## BaRuZn₂Ga (space group P4/mmm)
r2SCAN meta-GGA results
states at the Fermi level per eV per atom of its element (Ba 5d): 0.38
states at the Fermi level per eV per atom of its element (Ru 4d): 0.45
states at the Fermi level per eV per atom of its element (Zn 3d): 0.011
states at the Fermi level per eV per atom of its element (Ga 4s): 0.022
states at the Fermi level per eV per atom of its element (Ga 4p): 0.52